{"formula": "W2CoNi", "sg": "P4/mmm", "xc": "DFT-PBEsol", "remark": "not the ground state", "volume [Å³/atom]": 13}
{"formula": "Sn2CuO3", "sg": "Cmm2", "xc": "rSCAN", "calculated band gap [eV]": 0.0}
{"formula": "AlNbAs2Br2", "case": "sheet, +1.6% biaxial strain in its plane", "xc": "DFT-PBEsol", "remark": "doubtful", "electron affinity [eV]": 5.1}
{"formula": "TaMoO4", "sg": "P2_1/c", "xc": "DFT-PBE", "density of states within about 0.4 eV of the Fermi level [states/eV per atom]": 0.456}
{"formula": "RuFe2Pt", "sg": "P4/mmm", "xc": "SCAN", "remark": "not the ground state", "density of states within about 0.2 eV of the Fermi level [states/eV per atom]": 1.229, "mean Fermi velocity [10⁵ m/s]": 2.586, "spin polarisation near the Fermi level [%]": -20.61, "largest spin moment on one atom [μB]": 3.217}
{"formula": "LaSb2As3", "sg": "P-6m2", "xc": "DFT (LDA)", "remark": "doubtful", "density of states within about 0.2 eV of the Fermi level [states/eV per atom]": 0.343}
{"formula": "Nb4AsP3", "sg": "C2", "case": "-3% biaxial strain in the (001) plane", "xc": "DFT-PBE", "remark": "doubtful", "density of states within about 0.2 eV of the Fermi level [states/eV per atom]": 0.103}
{"formula": "zinc-blende AlP", "case": "+1.6% biaxial strain in the (111) plane, other dimensions held", "xc": "hybrid DFT (HSE06)", "calculated band gap [eV]": 2.3, "observed": "unstrained AlP (cubic, F-43m): band gap 2.42 eV"}
{"formula": "CdHgZn2Se4", "sg": "P3m1", "xc": "Stillinger-Weber (force field)", "bulk modulus [GPa]": 60}
{"formula": "tetragonal PbTiO3", "sg": "P4mm", "xc": "GW (G₀W₀@PBE)", "calculated band gap [eV]": 3.4}
{"formula": "SnPb5Si2", "sg": "P3m1", "xc": "PW91", "formation energy [eV/atom]": 0.3}
{"formula": "Zn2NBr", "case": "sheet, +1% biaxial strain in its plane", "xc": "DFT (LDA)", "ionization potential [eV]": 4.3}
{"formula": "CoNiGeSi", "sg": "P2_1/m", "case": "+2% biaxial strain in the (010) plane", "xc": "DFT-PBE", "density of states within about 0.2 eV of the Fermi level [states/eV per atom]": 0.375}
{"formula": "BiSbI6", "case": "sheet, +0.8% biaxial strain in its plane", "xc": "DFT-PBEsol", "energy relative to the unstrained cell [meV/atom]": 0.288, "mean in-plane stress, positive in tension [N/m]": 0.117}
{"formula": "Cd2Hg2STe3", "sg": "Pm", "case": "+1.2% biaxial strain in the (100) plane", "xc": "DFT-PBEsol", "volume [Å³/atom]": 32}
{"formula": "MnFe2Ni3", "sg": "Pmmm", "case": "-0.75% biaxial strain in the (100) plane", "xc": "DFT-PBEsol", "volume [Å³/atom]": 11}
{"formula": "B2 NiAl", "case": "on the lattice of IrAl", "xc": "DFT-PBEsol", "magnetic moment [μB/atom]": 0.0}
{"formula": "NaH6TeO6F", "sg": "R3", "xc": "DFT-PBEsol", "volume [Å³/atom]": 9}
{"formula": "ZrTaNb2N4", "sg": "Pmm2", "case": "-1% biaxial strain in the (001) plane", "xc": "DFT-PBEsol", "density of states within about 0.2 eV of the Fermi level [states/eV per atom]": 0.328, "energy relative to the unstrained cell [meV/atom]": 4.509, "mean in-plane stress, positive in tension [GPa]": -6.699}
{"formula": "NbWCN", "sg": "P3m1", "case": "+1.2% biaxial strain in the (0001) plane", "xc": "DFT-PBE", "lattice constant a [Å]": 2.999, "lattice constant c [Å]": 17.13, "density [g/cm³]": 11.31, "mean distance to the nearest neighbour [Å]": 2.205, "shortest distance from N to its first shell of neighbours [Å]": 2.172, "longest distance from N to its first shell of neighbours [Å]": 2.339}
{"formula": "SrSc2TiO6", "sg": "R3", "xc": "MACE-MPA-0 (machine-learned potential)", "lowest optical phonon at the zone centre (negative if imaginary) [cm⁻¹]": 97.08}
{"formula": "RuS2", "sg": "Pnnm", "xc": "DFT-PBEsol", "lowest optical phonon at the zone centre (negative if imaginary) [cm⁻¹]": 163.2}
{"formula": "ilmenite AgBiO3", "xc": "DFT-PBEsol", "remark": "doubtful", "density of states within about 0.2 eV of the Fermi level [states/eV per atom]": 0.245}
{"formula": "NbRu2Al", "sg": "Fm-3m", "case": "at 4.5 GPa", "xc": "RPBE", "density of states within about 0.2 eV of the Fermi level [states/eV per atom]": 0.074}